LiGe₃Te₄ in Cmmm by r2SCAN+rVV10 => average volume per atom 25.2 Å3/atom
Gd₃Pd₂Tl₃ in P-62m by DFT (r2SCAN) => magnetic moment per atom 0.00 Bohr magnetons per atom
BaSi4O9 in P-6c2 by DFT (r2SCAN) => energy of the self-trapped hole level above the valence band maximum 1.95 eV, E_ST(h⁺) 0.686 eV
CuAlSnSe₄ in I-4 by hybrid DFT (HSE06) => computed energy band gap 1.63 eV [observed: CuAlSnSe4 (tetragonal): band gap = 1.9 eV]
La₂Pd₂In in P4/mbm by DFT (r2SCAN) => modulus of rigidity (G) 27 GPa, modulus of elasticity in tension 73 GPa
LuAl3C3 in P63/mmc by hybrid DFT (HSE06) => computed E_g^dir 2.00 eV, computed E_g (with SOC) 0.70 eV
ordered Hg₀.₂₅Cd₀.₇₅Te in P-43m by hybrid DFT (HSE06) => computed energy band gap 1.12 eV [observed: Hg0.25Cd0.75Te (alloy, F-43m): optical gap = 1.15 eV (film, electrodeposited as x = 0.72, annealed at 300 C with Hg loss, optical absorption)]
NaAgGeO₃ in P2₁2₁2₁ by DFT (r2SCAN) => average volume per atom 14.4 Å3/atom